Calculated properties

According to r²SCAN, CoIr4 (I4/m) has a share of the positive part of the expansion at 300 K that modes with a negative Grüneisen parameter cancel, by r2SCAN of 0.00 %, a mean linear thermal expansion at 300 K in the full quasi-harmonic approximation by r2SCAN of 7.4 10⁻⁶/K and a mismatch between 21 × 10⁻⁶/K and the mean linear thermal expansion at 300 K by r2SCAN of 14.0 10⁻⁶/K.
According to r²SCAN, Hf2Rh5PtB (Cm) has a share of the positive part of the expansion at 300 K that modes with a negative Grüneisen parameter cancel, by r2SCAN of 0.00 %, a mean linear thermal expansion at 300 K in the full quasi-harmonic approximation by r2SCAN of 8.7 10⁻⁶/K and a mismatch between 8 × 10⁻⁶/K and the mean linear thermal expansion from 300 to 1000 K by r2SCAN of 0.8 10⁻⁶/K.
At the r²SCAN level, AlSbO4 (P2/c) shows a share of the positive part of the expansion at 300 K that modes with a negative Grüneisen parameter cancel, by r2SCAN of 0.00 % and a mean linear thermal expansion at 300 K in the full quasi-harmonic approximation by r2SCAN of 4.9 10⁻⁶/K.
According to r²SCAN, MgCdSi2As4 (I-4) has a share of the positive part of the expansion at 300 K that modes with a negative Grüneisen parameter cancel, by r2SCAN of 15 %, a mean linear thermal expansion at 300 K in the full quasi-harmonic approximation by r2SCAN of 5.6 10⁻⁶/K, a highest thermal expansion in any direction at 300 K by r2SCAN of 8.8 10⁻⁶/K, a lowest thermal expansion in any direction at 300 K by r2SCAN of -1.1 10⁻⁶/K and a thermal expansion along the least expanding axis at 300 K by r2SCAN of -1.1 10⁻⁶/K.
At the r²SCAN level, HfGeO4 (I41/amd) shows a share of the positive part of the expansion at 300 K that modes with a negative Grüneisen parameter cancel, by r2SCAN of 20 % and a mean linear thermal expansion at 300 K in the full quasi-harmonic approximation by r2SCAN of 2.8 10⁻⁶/K.
According to r²SCAN, AlB2-type GdB2 has a share of the positive part of the expansion at 300 K that modes with a negative Grüneisen parameter cancel, by r2SCAN of 0.00 % and a mean linear thermal expansion at 300 K in the full quasi-harmonic approximation by r2SCAN of 7.5 10⁻⁶/K.